DFT results

HfZnN2 (P3m1) by r²SCANh → static permittivity 31.8
ordered Cd0.75Zn0.25Te (P-43m) by HSEsol → static permittivity 10.0